First-principles data

At the GGA-PBEsol level, orthorhombic Ru7Au in Pmm2, #25 (long dopant–dopant distance) shows a shortest Au–Au distance of 4.296 angstrom.
According to r²SCAN, monoclinic Pd5AuAl9 in C2/m, #12 (two solute atoms near each other) has a shortest Au–Au distance of 3.028 angstrom.